{"formula": "splitting of adsorbed C2 into 2 adsorbed carbon atoms on the (211) surface of rhodium", "xc": "harmonic transition-state theory on optB88-vdW//rev-vdW-DF2", "remark": "the same calculation in rev-vdW-DF2 missed its lab check on barriers", "log10 of the forward rate constant in s⁻¹ at 200 °C": -2.2, "log10 of the forward rate constant in s⁻¹ at 300 °C": 0.4, "log10 of the forward rate constant in s⁻¹ at 400 °C": 2.3, "log10 of the backward rate constant in site⁻¹ s⁻¹ at 300 °C and unit coverages": -3.4}
{"formula": "CH3C(C)C* → CH3CC* + C* on Ru(0001)", "xc": "harmonic transition-state theory on r2SCAN+rVV10//rev-vdW-DF2", "remark": "the same calculation in rev-vdW-DF2 missed its lab check on barriers", "log10 of the forward rate constant in s⁻¹ at 200 °C": 5.1, "log10 of the forward rate constant in s⁻¹ at 300 °C": 6.6, "log10 of the forward rate constant in s⁻¹ at 400 °C": 7.6, "log10 of the backward rate constant in site⁻¹ s⁻¹ at 300 °C and unit coverages": 2.2}
{"formula": "dissociation of SiH2OCH(CH2N(CH3)2)(CH3)* into dmap* and SiH2* on the Cu(111) surface", "case": "dmap: 1-dimethylamino-2-propoxide", "xc": "harmonic transition-state theory on rev-vdW-DF2", "remark": "this method missed its lab check on barriers", "log10 of the forward rate constant in s⁻¹ at 200 °C": 1.1, "log10 of the forward rate constant in s⁻¹ at 300 °C": 3.1, "log10 of the forward rate constant in s⁻¹ at 400 °C": 4.5, "log10 of the backward rate constant in site⁻¹ s⁻¹ at 300 °C and unit coverages": 9.0}
{"formula": "reaction Ir(cyclo[CH2CHCHCHCHCH])(MeCp)* → Ir(MeCp)* + cyclo[CH2CHCHCHCHCH]* on Ir(211)", "xc": "harmonic transition-state theory on rev-vdW-DF2", "remark": "this method missed its lab check on barriers; a pose with a barely broken bond is lower; an earlier saddle may be higher", "log10 of the forward rate constant in s⁻¹ at 200 °C": 12.9, "log10 of the forward rate constant in s⁻¹ at 300 °C": 12.9, "log10 of the forward rate constant in s⁻¹ at 400 °C": 12.8}
{"formula": "the reaction CHCHCCHC* → CHCCHC* + CH* on Ni(111)", "xc": "harmonic transition-state theory on rev-vdW-DF2", "remark": "this method missed its lab check on barriers; the barrier may be too low, as DFT didn't follow the whole path", "log10 of the forward rate constant in s⁻¹ at 200 °C": 0.9, "log10 of the forward rate constant in s⁻¹ at 300 °C": 3.0, "log10 of the forward rate constant in s⁻¹ at 400 °C": 4.6, "log10 of the backward rate constant in site⁻¹ s⁻¹ at 300 °C and unit coverages": 3.8}
{"formula": "reaction between surface-bound H2 and Cl that leaves HCl and H adsorbed on an IrSi(011) surface terminated by silicon (axis lengths b < a < c)", "xc": "harmonic transition-state theory on optB88-vdW//rev-vdW-DF2", "remark": "the same calculation in rev-vdW-DF2 missed its lab check on barriers", "log10 of the forward rate coefficient in s⁻¹ per surface site at 200 °C, for unit coverages of the reactants": -0.5, "log10 of the forward rate coefficient in s⁻¹ per surface site at 300 °C, for unit coverages of the reactants": 1.2, "log10 of the forward rate coefficient in s⁻¹ per surface site at 400 °C, for unit coverages of the reactants": 2.4, "log10 of the backward rate constant in site⁻¹ s⁻¹ at 300 °C and unit coverages": 10.3}
{"formula": "SiH2SiH2* ⟶ 2 SiH2* on tetragonal MoSi2(112) with Si termination", "xc": "harmonic transition-state theory on optB88-vdW//rev-vdW-DF2", "remark": "the same calculation in rev-vdW-DF2 missed its lab check on barriers", "log10 of the forward rate constant in s⁻¹ at 200 °C": 1.1, "log10 of the forward rate constant in s⁻¹ at 300 °C": 3.0, "log10 of the forward rate constant in s⁻¹ at 400 °C": 4.4, "log10 of the backward rate constant in site⁻¹ s⁻¹ at 300 °C and unit coverages": 2.9}
{"formula": "reaction Al(CH3)(Cp)* → Al(CH3)* + (Cp)* on Al-terminated Al3Ta(110)", "xc": "harmonic transition-state theory on rev-vdW-DF2", "remark": "this method missed its lab check on barriers; the saddle has no imaginary mode on a rigid slab", "log10 of the forward rate constant in s⁻¹ at 200 °C": 9.4, "log10 of the forward rate constant in s⁻¹ at 300 °C": 10.0, "log10 of the forward rate constant in s⁻¹ at 400 °C": 10.4, "log10 of the backward rate constant in site⁻¹ s⁻¹ at 300 °C and unit coverages": 9.7}
{"formula": "the reaction cyclo[CH(SiH2)CHCHCHCH]* → cyclo[CH(SiH)CHCHCHCH]* + H* on Si-terminated NiSi2(111)", "xc": "harmonic transition-state theory on r2SCAN+rVV10//rev-vdW-DF2", "remark": "the same calculation in rev-vdW-DF2 missed its lab check on barriers; the saddle has no imaginary mode on a rigid slab; the barrier may be too low, as DFT didn't follow the whole path", "log10 of the forward rate constant in s⁻¹ at 200 °C": 3.0, "log10 of the forward rate constant in s⁻¹ at 300 °C": 4.7, "log10 of the forward rate constant in s⁻¹ at 400 °C": 5.8, "log10 of the backward rate constant in site⁻¹ s⁻¹ at 300 °C and unit coverages": 4.3}
{"formula": "cleavage of one H atom from adsorbed CH2CCHC(CH2)OH to form CH2CCHC(CH2)O* and H* on the Sc/Si termination of ScSi(010) (axes chosen so that c < a < b)", "xc": "harmonic transition-state theory on r2SCAN+rVV10//rev-vdW-DF2", "remark": "the same calculation in rev-vdW-DF2 missed its lab check on barriers", "log10 of the forward rate constant in s⁻¹ at 200 °C": 9.5, "log10 of the forward rate constant in s⁻¹ at 300 °C": 10.1, "log10 of the forward rate constant in s⁻¹ at 400 °C": 10.5, "log10 of the backward rate constant in site⁻¹ s⁻¹ at 300 °C and unit coverages": -1.1, "log10 of the reactive sticking coefficient at 300 °C": 0.0}
{"formula": "*HCOOH → *CHOH + *O on Mo(110) predosed with chlorine to 5.3 atoms nm⁻²", "case": "surface cell area 1.12 nm²", "xc": "harmonic transition-state theory on r2SCAN+rVV10//rev-vdW-DF2", "remark": "the same calculation in rev-vdW-DF2 missed its lab check on clean surfaces' barriers; the layer rearranges into a higher form than its reference, and a lower one may exist; the barrier may be too high, as the path starts above the reactants' lowest state", "log10 of the forward rate constant in s⁻¹ at 200 °C": 9.2, "log10 of the forward rate constant in s⁻¹ at 300 °C": 9.9, "log10 of the forward rate constant in s⁻¹ at 400 °C": 10.4}
{"formula": "*SiF3I → *SiF3 + *I on the Co/Si-terminated CoSi(100) facet", "xc": "harmonic transition-state theory on r2SCAN+rVV10//rev-vdW-DF2", "remark": "the same calculation in rev-vdW-DF2 missed its lab check on barriers; the slab's lower magnetic state isn't used", "log10 of the forward rate constant in s⁻¹ at 200 °C": 10.0, "log10 of the forward rate constant in s⁻¹ at 300 °C": 10.4, "log10 of the forward rate constant in s⁻¹ at 400 °C": 10.7, "log10 of the backward rate constant in site⁻¹ s⁻¹ at 300 °C and unit coverages": -1.6, "log10 of the reactive sticking coefficient at 300 °C": 0.0}
{"formula": "SiClI(ads) → SiCl(ads) + I(ads) on Si-terminated tetragonal WSi2(112)", "xc": "harmonic transition-state theory on RPBE//rev-vdW-DF2", "remark": "the saddle is mainly another motion than the bond's breaking", "log10 of the forward rate constant in s⁻¹ at 200 °C": 11.5, "log10 of the forward rate constant in s⁻¹ at 300 °C": 11.6, "log10 of the forward rate constant in s⁻¹ at 400 °C": 11.7, "log10 of the backward rate constant in site⁻¹ s⁻¹ at 300 °C and unit coverages": 8.0}
{"formula": "step Co(CH3N(CH2)CH2CH2N(CH3)CH3)* → Co* + CH3N(CH2)CH2CH2N(CH3)CH3* on the Al/Co-terminated CoAl(110) surface", "xc": "harmonic transition-state theory on optB88-vdW//rev-vdW-DF2", "remark": "the same calculation in rev-vdW-DF2 missed its lab check on barriers; the program warned about an electronic state; DFT didn't follow the whole path; the saddle is mainly another motion than the bond's breaking", "log10 of the forward rate constant in s⁻¹ at 200 °C": -1.4, "log10 of the forward rate constant in s⁻¹ at 300 °C": 1.3, "log10 of the forward rate constant in s⁻¹ at 400 °C": 3.1, "log10 of the backward rate constant in site⁻¹ s⁻¹ at 300 °C and unit coverages": 4.0}
{"formula": "surface decomposition of RuCl(CO)2* to Ru(CO)2* + Cl* on the Al termination of RuAl(100)", "xc": "harmonic transition-state theory on r2SCAN+rVV10//rev-vdW-DF2", "remark": "the same calculation in rev-vdW-DF2 missed its lab check on barriers", "log10 of the forward rate constant in s⁻¹ at 200 °C": 9.9, "log10 of the forward rate constant in s⁻¹ at 300 °C": 10.4, "log10 of the forward rate constant in s⁻¹ at 400 °C": 10.8, "log10 of the backward rate constant in site⁻¹ s⁻¹ at 300 °C and unit coverages": 7.7}
{"formula": "Al(CH3)Cl2* decomposition to AlCl2* + CH3* on an Al-terminated γ-TiAl(110) slab", "xc": "harmonic transition-state theory on RPBE//rev-vdW-DF2", "log10 of the forward rate constant in s⁻¹ at 200 °C": 8.0, "log10 of the forward rate constant in s⁻¹ at 300 °C": 8.7, "log10 of the forward rate constant in s⁻¹ at 400 °C": 9.3, "log10 of the backward rate constant in site⁻¹ s⁻¹ at 300 °C and unit coverages": 9.9, "log10 of the reactive sticking coefficient at 300 °C": -0.6}